DFT results

Formula & Symmetry & Theory & Theoretical energy gap [eV] \\
\hline
ordered Hf$_{0.5}$Zr$_{0.5}$RuBi & P$\bar{4}$m2, #115 & r²SCAN & 0.00 \\